First-principles data

TPSS gives BaSr3Au4Sn4 (space group C2/m) (remark: doubtful: it includes the strain energy of another functional's geometry) a formation energy per atom of -0.67 eV/atom. r2SCAN meta-GGA gives Sr2AuCd3 (space group No. 44) a formation energy per atom of -0.47 eV/atom. HSE06 hybrid DFT predicts that K2Ta2Se3S (space group No. 156) has a formation energy per atom of -1.10 eV/atom. rev-vdW-DF2 predicts that ZnSb4Te7 (space group P-3m1) has a formation energy per atom of -0.14 eV/atom. vdW-DF2 gives Al5N3As2 (space group No. 5) (remark: doubtful: it includes the strain energy of another functional's geometry) a formation energy per atom of -1.01 eV/atom. rev-vdW-DF2 gives BiAsSb2S3Te3 (space group Pm) a formation energy per atom of -0.17 eV/atom. DFT-LDA predicts that PbCdS2 (space group No. 123) has a formation energy per atom of -0.55 eV/atom. PET-OMat-S (machine-learned potential) gives Ca2Pd2GaSn3 (space group Cm) a formation energy per atom of -0.67 eV/atom. BLYP gives PtAg3 (space group No. 139) a formation energy per atom of -0.01 eV/atom. GGA-PBEsol gives Pd3Pt9Al4 (space group Amm2) a formation energy per atom of -0.71 eV/atom. r2SCAN+rVV10 predicts that TaNb2W3Al2 (space group No. 5) (remark: doubtful: it includes the strain energy of another functional's geometry) has a formation energy per atom of -0.14 eV/atom. HSE06+D3(BJ) predicts that IrSnTe4 (space group No. 10) has a formation energy per atom of -0.34 eV/atom.